Computed values

Crystal, System, Functional, Remark, Result
polar orthorhombic ZrO2 (space group Pca2_1) with 3.12% of the cations replaced by Lu and 3.12% by Ta, "relaxed lattice parameters and positions (zero stress), one Zr30LuTaO64 SQS, no configurational averaging", DFT (LDA), -, mean static permittivity (at fixed strain) 24.5; static permittivity along the long axis a (at fixed strain) 21.4; static permittivity along b (at fixed strain) 26.9; static permittivity along the polar axis c (at fixed strain) 25.4
"tetragonal (P42/nmc) phase of Hf0.5Zr0.5O2 doped with In on 12.5% of cation sites, with 3.12% of the O sites vacant for charge compensation", "relaxed lattice parameters and positions (zero stress), one Hf14Zr14In4O62 SQS, no configurational averaging", DFT (LDA), "the same calculation in r2SCAN+rVV10 missed its lab check; the cell is held, and may deform if free; linear only in small fields; functionals disagree widely", mean static permittivity (at fixed strain) 42.3; lowest principal static permittivity (at fixed strain) 21.1; middle principal static permittivity (at fixed strain) 49.6; highest principal static permittivity (at fixed strain) 56.4
"scandium-doped Hf0.5Zr0.5O2 in the polar Pca2_1 phase, Sc on 6.25% of cation sites with compensating V_O on 1.56% of O sites", "film orientation (111), -2% biaxial strain, Hf15Zr15Sc2O63 simulation cell, one quasi-random structure", DFT-PBEsol, not checked against measurements, mean static permittivity (at fixed strain) 22.9; static permittivity normal to the film (at fixed strain) 23.7; mean optical permittivity 5.29; static permittivity along the long axis a (at fixed strain) 20.0; static permittivity along b (at fixed strain) 24.1; static permittivity along the polar axis c (at fixed strain) 24.6
tetragonal (P42/nmc) Hf0.5Zr0.5O2 with Er on 6.25% of the cation sites and compensating vacancies on 1.56% of the O sites, "stress-free, one quasi-random Hf15Zr15Er2O63 cell", DFT-r2SCAN, the same calculation in r2SCAN+rVV10 missed its lab check, mean static permittivity (at fixed strain) 59.1; lowest principal static permittivity (at fixed strain) 20.3; middle principal static permittivity (at fixed strain) 66.5; highest principal static permittivity (at fixed strain) 90.6
"zinc-doped Hf0.5Zr0.5O2 in the polar Pca2_1 phase, Zn on 6.25% of cation sites with compensating V_O on 3.12% of O sites", "relaxed lattice parameters and positions (zero stress), one Hf15Zr15Zn2O62 SQS, no configurational averaging", DFT (LDA), -, mean static permittivity (at fixed strain) 23.6; static permittivity along the long axis a (at fixed strain) 20.5; static permittivity along b (at fixed strain) 24.3; static permittivity along the polar axis c (at fixed strain) 26.1
"scandium-doped HfO2 in the polar Pca2_1 phase, Sc on 6.25% of cation sites with compensating V_O on 1.56% of O sites", "film orientation (001), -2% biaxial strain, Hf30Sc2O63 simulation cell, one quasi-random structure", DFT (LDA), not checked against measurements, mean static permittivity (at fixed strain) 19.8; static permittivity normal to the film (at fixed strain) 21.0; mean optical permittivity 5.14; static permittivity along the long axis a (at fixed strain) 17.6; static permittivity along b (at fixed strain) 20.9; static permittivity along the polar axis c (at fixed strain) 21.0
"indium and niobium co-doped tetragonal-phase HfO2 (P42/nmc), at 3.12% and 3.12% of cation sites, respectively", "relaxed lattice parameters and positions (zero stress), one Hf30InNbO64 SQS, no configurational averaging", DFT-HSE06, "the same calculation in r2SCAN+rVV10 missed its lab check; the tetragonal cell is distorted, and is tetragonal only on average; functionals disagree widely", mean static permittivity (at fixed strain) 53.1; lowest principal static permittivity (at fixed strain) 17.7; middle principal static permittivity (at fixed strain) 63.0; highest principal static permittivity (at fixed strain) 78.7
rutile TiO2 with 2 W for Ti and 1 Ti vacancy in 8 formula units, "lowest arrangement found, stress-free, space group C2/m, the ideal rutile cell's axes a ≤ b, single domain at 0 K and fixed strain", DFT (LDA), the same calculation in r2SCAN+rVV10 missed its lab check; undoped rutile TiO2 comes out much too soft, mean static permittivity 76.6; static permittivity along a 93.0; static permittivity along b 93.0; static permittivity along c 43.9